1. Bi1 C1 Hf2 (112̄0) (P6₃/mmc), 6.8 Å film: r2SCAN+SOC calculated band gap 0.0 eV
2. Co4 Ni1 Si9 W1 (R3m), neutral point defect Niᵢ, 45-atom cell, from the pure elements: AM05 (remark: doubtful: it includes the strain energy of another functional's geometry) formation energy -0.3 eV
3. VNi2Ga (I4/mmm), (100) surface, 3.9 Å film: hybrid DFT (HSE06) calculated band gap 0.0 eV
4. Ag2GeSSe2 (Cmc21), (100) surface, 12.1 Å film: DFT-PBEsol electron affinity 4.6 eV
5. In4Au3SnBi (P3m1), Ge substituting for In (site 4 of 4), 1 in 16: r2SCAN+SOC (remark: doubtful: it includes the strain energy of another functional's geometry) substitution energy 0.8 eV
6. Au1 Pt4 Sn1 (001) (P2₁/m), 6.9 Å film: DFT (r2SCAN) work function 5.2 eV
7. Al7 As1 Mn8 (I4/mmm), close pair: hybrid DFT (HSE06) density of states within about 0.4 eV of the Fermi level 0.383 states/eV per atom, spin polarisation near the Fermi level -49.70 %, net spin moment of the cell 57.88 μB, largest spin moment on one atom 3.887 μB
8. Se1 Te2, neutral point defect Se_Te (3-fold site) in a sheet, 48-atom cell, Se-rich: DFT (r2SCAN) formation energy 0.0 eV
9. Ge1 Hf1 O8 Ti2 (Pmm2): r2SCAN+D3(BJ) calculated widest gap near the Fermi level 2.313 eV, calculated gap between filled and empty levels 2.313 eV
10. TiAl3 (I4/mmm), Ta substituting for Al (site 5 of 5), 8.33% Ta: DFT (r2SCAN) lattice constant a 3.884 Å, lattice constant c 33.52 Å, mean distance from the doped site to its 12 nearest neighbours 2.831 Å, change in volume per atom 1.390 %
11. Ge1 Ti3 (I4/mmm), point defect Al_Ge, 1 in 9: DFT-PBEsol substitution energy 0.7 eV
12. Ge4 O9 Pb1 (C2), point defect In_Ge (site 3 of 3), 1 in 8: r2SCAN+rVV10 net spin moment of the cell 1 μB, largest spin moment on one atom 0.145 μB
13. RuCo4Ni3 (Pmm2): DFT (r2SCAN) (remark: doubtful) bulk modulus 217 GPa
14. Fe5 Rh3 (Im3̄m): DFT (r2SCAN) calculated band gap 0.0 eV
15. Ba1 Ca2 Ge6 Ni3 Sn3 (Fmm2): DFT-PBEsol density of states within about 0.4 eV of the Fermi level 0.384 states/eV per atom, energy of mixing from BaNiSnGe2 and CaNiSnGe2 in the I4mm structure 3.670 meV/atom
16. Hf2 Nb1 S10 Zr2 (P3m1), neutral point defect v_Hf (site 1 of 2), 45-atom cell: OFR2 (remark: doubtful: the cells may differ in a second way, such as a distortion that only some of them made, so their differences needn't come from the stated change) density of states within about 0.4 eV of the Fermi level 0.172 states/eV per atom
17. Rb3LuF6 (C2/m): DFT-PBEsol calculated smallest direct gap 5.289 eV
18. Ge1 K1 La1 Se4 (P2₁), neutral point defect Ge_Se (site 1 of 4), 28-atom cell, from the pure elements: MACE-MPA-0 (machine-learned potential) formation energy 2.7 eV
19. Nb5 Te4 (I4/m), point defect Mn_Nb (7-fold site), 1 in 15: vdW-DF2 (remark: doubtful: it includes the strain energy of another functional's geometry) substitution energy -2.9 eV
20. Al5 Co2 Rh2 Ru1 (010) (Cm), 8.2 Å film: hybrid DFT (HSE06) calculated band gap 0.0 eV
21. Co2 Hf3 Ni1 Si3 (112̄0) (P3m1), 3.9 Å film: hybrid DFT (HSE06) calculated band gap 0.0 eV
22. Hf2 Ir3 Mg1 (101) (P4/mmm), 12.0 Å film: HSEsol calculated band gap 0.0 eV
23. Ga5Al3Sb8 (Amm2): DFT (r2SCAN) lattice constant a 4.353 Å, lattice constant b 17.39 Å, lattice constant c 12.29 Å
24. Cr1 F6 K2 Li1 (Fm3̄m), point defect Pt_Cr, 1 in 4: DFT-PBEsol (remark: doubtful: two programs disagree under PBEsol) substitution energy 6.8 eV